Computed values

## Cs3Pb2CeSe6 (C2/m)
r2SCAN+rVV10 results
density of electronic states at εF: 0.56 per eV per atom

## Y2CoIrGa (Imm2)
r²SCAN results
density of electronic states at εF: 0.54 per eV per atom

## ZrRh3B (Pm-3m)
r²SCAN results
density of electronic states at εF: 0.017 per eV per atom

## HfTi2P (Cmcm)
r²SCAN results
density of electronic states at εF: 0.71 per eV per atom

## RuPd3Pt12 (P4/mmm)
r²SCAN results
density of electronic states at εF: 1.47 per eV per atom

## Y3HfRu4 (R-3m)
r²SCAN results
density of electronic states at εF: 0.54 per eV per atom

## BaSr3Pd (Cmmm)
r2SCAN+rVV10 results
density of electronic states at εF: 0.65 per eV per atom

## VCr2B2 (P4/mbm)
r²SCAN results
density of electronic states at εF: 0.58 per eV per atom